| formula | space group | method | mass of O₂ liberated in step 1 per unit mass of starting material [%] |
|---|---|---|---|
| Ca₂FeIrO₆ double perovskite | - | DFT (r2SCAN) | 1.3 |
| Li₃Mn₃Ti₂O₁₀ | P1̄ | r²SCAN+U | 1.2 |
| NaHgAsO₄ | Cmcm | DFT (r2SCAN) | 2.2 |
| PZT 50/50 | P4mm | r²SCAN+U | 2.5 |
| Ag2MgSiO4 | Pc | hybrid DFT (HSE06) | 4.8 |
| Cu₃Mo₂O₉ | P1̄ | DFT (r2SCAN) | 3.0 |
| FeUO4 | Pca21 | r²SCAN+U | 2.2 |
| NaYIrO₄ | Amm2 | DFT (r2SCAN) | 5.1 |
| BiTiNbO₆ | Pna2₁ | r²SCAN+U | 5.4 |
| Ag₂GaAlO₄ | P3̄m1 | hybrid DFT (HSE06) | 2.1 |
| Ca4Ti4O11 | P1 | r²SCAN+U | 3.0 |
| cesium pentatitanate | C2/m | r²SCAN+U | 0.8 |
| LiNiSnO₄ | Imma | r²SCAN+U | 3.2 |
| Y₃U₂O₁₀ | C2/m | r²SCAN+U | 0.7 |